Simulation summary

At the HSE06 level, Ga on Al's site next to Li on Al's site in wurtzite AlN [P63mc] (charge -1, spin 1/2, about Cs symmetry, nucleus: N with 2 Al at 1.88 Å, 1 Ga at 1.93 Å and 1 Li at 2.36 Å, with the most spin) shows an isotropic hyperfine parameter A_iso of ¹⁴N of 24.8 MHz, a ¹⁴N anisotropic hyperfine constant b (A∥ = a + 2b) of 35.2 MHz, a ¹⁴N quadrupole coupling constant e²qQ/h of 5.04 MHz, an EFG asymmetry (Vxx − Vyy)/Vzz of 0.26, a spin-up minus spin-down electron count in the atom's Voronoi cell of 0.750 electrons and a s-projected spin magnetization within the atom's PAW sphere of 0.018 electrons.